DFT results

RPA@r2SCAN run on NaLi2IrH6 [P-3m1] finished: E_form = -0.41 eV per atom
DFT-PBEsol run on Ag2BiPO6 [C2/m] finished: E_form = -1.12 eV per atom
MACE-MPA-0 (machine-learned potential) run on ThCuPO [P4/nmm] finished: E_form = -2.07 eV per atom
WC run on Zn8S5Se2Te [P3m1] (remark: doubtful: it includes the strain energy of another functional's geometry) finished: E_form = -0.71 eV per atom
MS1 run on ScZrCoZn [P4mm] (remark: doubtful: it includes the strain energy of another functional's geometry) finished: E_form = -0.43 eV per atom
SCAN run on Y2Pt4PbGa [P-3m1] (remark: doubtful: it includes the strain energy of another functional's geometry) finished: E_form = -1.07 eV per atom
DFT-HSE06 run on Hf2ZrV3N6 [P-62m] (remark: doubtful: it includes the strain energy of another functional's geometry) finished: E_form = -1.23 eV per atom
DFT-PBEsol run on skutterudite LaRu4Sb12 finished: E_form = -0.38 eV per atom
DFT-PBEsol run on Cs6H2ClF3 [Cm] finished: E_form = -1.72 eV per atom
DFT-HSE06 run on Mg2SnSiAs4 [I-42m] (remark: doubtful: it includes the strain energy of another functional's geometry) finished: E_form = -0.37 eV per atom
DFT-HSE06 run on CaBeSbH [P3m1] finished: E_form = -0.63 eV per atom
DFT (LDA) run on Zn2In2N2SO [Pm] (remark: doubtful: it includes the strain energy of another functional's geometry) finished: E_form = -0.62 eV per atom